Computed values

[r2SCAN] Er2CoGa8 in No. 123: elastic constant C11 = 171 GPa, elastic constant C12 = 45.2 GPa, elastic constant C13 = 49.3 GPa, elastic constant C33 = 168 GPa, elastic constant C44 = 48.9 GPa, elastic constant C66 = 48.0 GPa
[r2SCAN] Np(P2S6)2 in I41/a: elastic constant C11 = 22.5 GPa, elastic constant C12 = 15.4 GPa, elastic constant C13 = 16.2 GPa, elastic constant C33 = 90.8 GPa, elastic constant C44 = 7.0 GPa, elastic constant C66 = 2.2 GPa
[r2SCAN] cubic rhenium(VI) oxide in No. 221: elastic constant C11 = 686 GPa, elastic constant C12 = 57.8 GPa, elastic constant C44 = 74.8 GPa [experiment: C11 570 GPa (ReO3 type, single crystal, 303 K, free vibration resonance), C12 7 GPa (ReO3 type, single crystal, 303 K, free vibration resonance), C44 68 GPa (ReO3 type, single crystal, 303 K, free vibration resonance)]
[r2SCAN] La6CoRh2Au in R3: elastic constant C15 = 4.9 GPa
[r2SCAN] NiRhPtAl in No. 119: elastic constant C11 = 315 GPa, elastic constant C12 = 139 GPa, elastic constant C13 = 195 GPa, elastic constant C33 = 264 GPa, elastic constant C44 = 128 GPa, elastic constant C66 = 113 GPa
[r2SCAN+rVV10] antimony(V) fluoride in No. 15: elastic constant C46 = -0.6 GPa
[r2SCAN] Y2Pt4ZnAl3 in P-4m2: elastic constant C11 = 163 GPa, elastic constant C12 = 136 GPa, elastic constant C13 = 119 GPa, elastic constant C33 = 185 GPa, elastic constant C44 = 52.4 GPa, elastic constant C66 = 55.9 GPa
[r2SCAN] Hf2Co2Ni5 in No. 12: elastic constant C46 = 10.1 GPa